optB88-vdW//rev-vdW-DF2 predicts that the reaction (EtCp)* → cyclo[C(CHCH3)CHCHCHCH]* + H* on Si-terminated CoSi2(111) (remark: the same calculation in rev-vdW-DF2 missed its lab check; the barrier may be too low, as DFT didn't follow the whole path) has an activation barrier from the adsorbed reactant of 0.95 eV.
RPBE//r²SCAN+rVV10 gives the etch step (*Si)SiBr3 → *SiBr + SiBr2(g) (SiBr2 leaving; once the site has reacted with 2 HBr) on Si(100)-2×1 with the dangling bond of every dimer atom saturated by one H (1.18 nm² slab model) (remark: r2SCAN+rVV10 missed its lab check on barriers; the saddle may be that of another motion) an activation barrier of 1.13 eV and an overall barrier (largest rise from any state to a later one, desorption included) of 1.25 eV.